Task: estimate the PET-OMat-S (machine-learned potential) result for In₈P₃Sb₅ in Cm (ordering with Cm symmetry, 29% of pairs unlike).
Answer: volume 32.5 Å³/atom

Q: What does DFT-LDA give for PbIn₂O₄ in Fd3̄m?
A: The volume is 14.8 Å³/atom.

Task: estimate the HSE result for Sc₂FeGa₄Ge₂ in I4/mmm.
Answer: volume 17.0 Å³/atom

Task: estimate the r2SCAN+rVV10 result for Ga₂AlN₂P in P6₃mc (-3% uniaxial deformation along [11̄00]).
Answer: volume 13.7 Å³/atom